First-principles data

rev-vdW-DF2 gives the surface dissociation step CH3CH* + * → CH2CH* + H* on Al/Co-terminated CoAl(110) (remark: not checked against measurements) a reaction energy (each species adsorbed separately) of -0.47 eV.
PBEsol gives B-doped rocksalt Al0.75Sc0.25N with 2.08% of the cation sites substituted (fully relaxed, single Al35Sc12BN48 SQS) (remark: not checked against measurements) a lattice constant a of 4.174 Å.
PBEsol + non-self-consistent spin-orbit coupling on rescaled r2SCAN geometries gives a free-standing 1.9 nm thick (10-10) film of Os (space group P63/mmc) (16 atomic layers, both faces Os-terminated and cut 0.79 Å above the next layer, 300 K, current along [1-210]) (remark: not checked against measurements; functionals differ widely on its moments) a ballistic conductance per width of 26.6 G₀/nm, a ballistic conductance per cross-sectional area of 1.09 ×10¹⁵ S/m², a ratio to the bulk's ballistic conductance per area of 0.964 and a ratio to the bulk's conductivity (at the same constant relaxation time) of 0.725.
rev-vdW-DF2 predicts that solid Ru(C5F5)(C5H5) (C5F5 has SMILES Fc1c(F)c(F)[c-](F)c1F) (P21/m molecular solid, 2 f.u. in each primitive cell, hypothetical packing borrowed from the analogous iron compound) (remark: this method missed its lab check on differences between like compounds) has a change in zero-point energy on sublimation of -2.6 kJ/mol.
rev-vdW-DF2 gives NH2 adsorbed on Ir(111) precovered with 1.9 (MeCp) per nm² (1.61 nm² cell) (remark: this method missed its lab check on clean surfaces) a formation energy (against NH3(g) and H2(g)) of -0.20 eV.
HSE06 on r2SCAN geometries gives a Ga atom (bonded to 4 O at 1.83 to 1.98 Å) in amorphous In-Ga-O with In:Ga = 1:2 (defect-free quenched configuration #2) (remark: such values missed their lab check; a learned potential made the glass) a quadrupole coupling C_Q of ⁷¹Ga of 28.9 MHz.
RPBE//rev-vdW-DF2 gives the surface reaction SiH2OCH(CH3)2(ads) → SiHOCH(CH3)2(ads) + H(ads) on C49-TiSi2(021) with Si termination (lattice parameters a < c < b) (remark: not checked against measurements; the surface itself rearranges) a reaction energy (each species adsorbed separately) of 0.27 eV.
PBEsol predicts that O segregant at the coincidence interface between Cu(111) and β-Si3N4(0001) (interfacial solute density of one atom per 0.50 nm², 9:1 surface cells in coincidence at 0°, Si3N4 side strained by -0.3% and -0.3%) (remark: the same calculation in r2SCAN missed its lab check; an idealized interface, with no sites tried inside the Si3N4; the conductor would break within itself first; the fracture surfaces are metastable; includes a transfer of charge that parted faces wouldn't have) has a Rice-Wang change in the work of separation per solute atom (negative if embrittling) (solute on the Si3N4 fracture surface) of 1.85 eV.
r2SCAN predicts that interstitial fluorine in amorphous indium zinc oxide (In:Zn = 2:1) (charge -1, as a fluoride ion, with F bonded to Zn at 2.05 Å, In at 2.25 Å, Zn at 2.34 Å) (remark: a learned potential made the glass) has a highest harmonic wavenumber of the defect's atoms, with the host held of 339 cm-1 and a Bader charge of that F of -0.80 e.
B2GP-PLYP-D3(BJ)//ωB97X-D3(BJ) gives the gas-phase dissociative ionization e⁻ + GeMe3(OSiH3) → GeMe2(OSiH3)⁺ + CH3 + 2 e⁻ (remark: not checked against measurements) a thermochemical threshold energy at 0 K of 9.83 eV.
ωB97X-D3(BJ) gives an intermediate in the gas-phase exchange of ligands between ScCl3 and SiH2Cl2 to give ScHCl2 and SiHCl3 (singlet state, after bond formation but before bond cleavage) a Si-Cl distance (bond that the reaction forms) of 2.19 Å and a Si-Cl Mayer bond order (bond that the reaction forms) of 0.83.
r2SCAN gives Y/Ta co-substituted Pca2₁ Hf0.5Zr0.5O2 (Y on 12.5% of cation sites, Ta on 12.5% of cation sites) (zero stress, single Hf12Zr12Y4Ta4O64 SQS, single domain, axis 1 ∥ long axis, axis 3 ∥ P (fluorite reference)) (remark: not checked against measurements) a piezoelectric constant d33 of -2.2 pm/V, a piezoelectric constant d31 of -6.1 pm/V, a piezoelectric constant d32 of -2.1 pm/V, a piezoelectric constant d15 of -4.7 pm/V, a piezoelectric constant d24 of 8.2 pm/V and a piezoelectric constant d33,f of a clamped film (along c) of -4.34 pm/V.